Computed values

Crystal; Case; Theory; Remark; Result
free-standing (101) slab of tetragonal (P42/nmc) Hf0.5Zr0.5O2 with 6 cation layers; indexed on a 3.6 × 3.6 × 5.2 Å cell, Hf and Zr in alternate planes, bare, doped with 1 La for Hf and 1 interstitial H per 45 Å² cell, dopants in the outermost cation layer; r²SCAN+rVV10; not checked against measurements; "ECN_av(La) 6.9; mean La bond distance 2.461 Å; average Bader charge of La 2.19 e; shortest La–H distance 3.75 Å; bond-vector change averaged over bonds far from the dopants 0.01 Å"
a free-standing (101) film of 6 cation layers cut from tetragonal (P42/nmc) HfO2; indexed on a 3.6 × 3.6 × 5.2 Å cell, bare, doped with 1 La for Hf and 1 F for O per 45 Å² cell, dopants in the outermost cation layer; r²SCAN+rVV10; "not checked against measurements; the doped film is only metastable"; "ECN_av(La) 6.9; mean La bond distance 2.462 Å; average Bader charge of La 2.20 e; mean number of cations bound to F 2; mean F bond distance 2.240 Å; average Bader charge of F -0.80 e"